Simulation summary

According to transition-state theory on ωB97M-V//r2SCAN+rVV10, the reaction O-H* + Hf(NMe2)4 → O-Hf(NMe2)3* + HNMe2 (Hf(NMe2)4 = tetrakis(dimethylamido)hafnium) at a full inhibitor layer of dichlorodimethylsilane (bound by SiMe2Cl2 + H* → SiC2H6Cl* + HCl; 3.3 per nm²) on amorphous HfO2 surface with an OH density of 6.7 nm⁻² (1.19 nm² supercell, gas pressure 10 Pa) (remark: not checked against measurements; a surface atom is drawn up, over an unknown barrier; one patch of a glass that a learned potential made; with estimated vibrations) has a log10 of the net rate per site in s⁻¹ at 150 °C, for this reaction in the absence of competing ones of -29.0, a log10 of the net rate per site in s⁻¹ at 250 °C, for this reaction in the absence of competing ones of -24.5 and a log10 of the net rate per site in s⁻¹ at 350 °C, for this reaction in the absence of competing ones of -21.4. At the transition-state theory on r2SCAN+rVV10 level, (ethylcyclopentadienyl)(pyrrolyl)ruthenium adsorbed on a full inhibitor layer of butanethiol (bound by BuSH → C4H9S* + ½ H2; 5.6 per nm²), less one molecule per cell, on bare TiN(100) (1.78 nm² cell, gas at 10 Pa) (remark: not checked against measurements; the reference layer relaxed to a lower form; with estimated vibrations) shows a log10(θ) at adsorption-desorption equilibrium for the intact molecule, 250 °C, reactions ignored of -9.5. At the transition-state theory on rev-vdW-DF2//r2SCAN+rVV10 level, the reaction N-H* + Ru(dmbd)(CO)3 → N-Ru(CO)3(dmbd·H)* (Ru(dmbd)(CO)3 = tricarbonyl(2,3-dimethylbutadiene)ruthenium) on a-Si3N4 (F: 4.3 nm⁻², NH: 4.3 nm⁻²) (1.16 nm² supercell, gas pressure 10 Pa) (remark: this method missed its lab check on sticking probabilities; its edge-sharing tetrahedra may be unusually reactive; one patch of a glass that a learned potential made; the slab has a lower form; with estimated vibrations) shows a base-10 logarithm of the unimolecular rate constant from the adsorbed state in s⁻¹ at 250 °C of -5.3. At the transition-state theory on rev-vdW-DF2//r2SCAN+rVV10 level, the reaction HfCl4 → HfCl3* + Cl* at a full inhibitor layer of (dimethylamino)trimethylsilane (bound by SiMe3(NMe2) → SiC5H14N* + ½ H2; 2.2 per nm²) on clean Ru(10-10) surface (0.92 nm² supercell, gas pressure 10 Pa) (remark: not checked against measurements; from a constrained structure, not a true saddle; its electronic state is in doubt; r2SCAN+rVV10's magnetism here may be an artefact; the rate leaves out the wait in a deeper state, so may be far too fast; the top may be a constrained point on the way into the layer; with estimated vibrations) shows a log10 of the net rate per site in s⁻¹ at 150 °C, for this reaction in the absence of competing ones of 1.8, a log10 of the net rate per site in s⁻¹ at 250 °C, for this reaction in the absence of competing ones of 1.3 and a log10 of the net rate per site in s⁻¹ at 350 °C, for this reaction in the absence of competing ones of 0.8. According to r2SCAN+rVV10, the reaction Cl* + Hf(MeCp)2Me(OMe) → Me* + Hf(MeCp)2Cl(OMe) (Hf(MeCp)2Me(OMe) = methoxo(methyl)bis(methylcyclopentadienyl)hafnium) on low-cristobalite SiO2(101) carrying 4.9 surface-bound Cl per nm² (1.63 nm² surface unit cell) has a Hf–Cl separation at the saddle point for the bond that forms of 3.56 angstrom, a C–Si separation at the saddle point for the bond that forms of 1.95 angstrom, a dTS(Cl–Si) of the bond cleaved in the reaction of 2.27 angstrom and a lower limit on the imaginary-mode wavenumber at the TS of 24 cm⁻¹. According to transition-state theory on r2SCAN+rVV10, tricarbonyl(2,3-dimethylbutadiene)ruthenium adsorbed on H-terminated Si0.5Ge0.5(100)-(2×1) (one H per dimer atom) (1.22 nm² supercell, gas pressure 10 Pa) (remark: not checked against measurements; one random arrangement of the alloy) has a log10(θ) at adsorption-desorption equilibrium for the intact molecule, 250 °C, reactions ignored of -9.2. At the rev-vdW-DF2//r2SCAN+rVV10 level, the reaction O-H* + MoCl5 → O-MoCl4* + HCl at a full inhibitor layer of 3-hexyne (bound by hexyne + H* → C6H11*; 2.7 per nm²), less one molecule per cell, on W native oxide, modeled as a-WO3 with 4.1 OH/nm² (1.46 nm² surface unit cell) (remark: not checked against measurements; from a constrained structure, not a true saddle; one patch of a glass that a learned potential made; the products lie above the transition state) shows an energy of the transition state with respect to the separated reactants of 0.22 eV and an inhibitor-induced shift in transition-state energy (inhibited minus uninhibited surface, each at its best site) of 0.32 eV. According to transition-state theory on rev-vdW-DF2//r2SCAN+rVV10, bis(ethylcyclopentadienyl)ruthenium adsorbed on a full inhibitor layer of (dimethylamino)trimethylsilane (bound by SiMe3(NMe2) → SiC5H14N* + ½ H2; 2.0 per nm²) on clean Cu(100) surface (1.01 nm² supercell, gas pressure 10 Pa) (remark: not checked against measurements; crowded by its periodic images; with estimated vibrations) has a log10(θ) at adsorption-desorption equilibrium for the intact molecule, 250 °C, reactions ignored of -8.2.